We ran rev-vdW-DF2 on breakdown of CH3N(CH3)CH2CHN(CH3)CH3 already adsorbed on Co/Si-terminated CoSi2(110) into CH3N(CH3)CH2CH* and N(CH3)2* and found that its transition-state N–C bond length for the bond being broken is 2.13 Å, its magnitude of the imaginary vibrational wavenumber at the saddle point, slab kept rigid is 377 1/cm, its transition-state net Bader charge of the adsorbate is -1.07 e and its ZPE difference between transition state and initial state is -0.11 eV.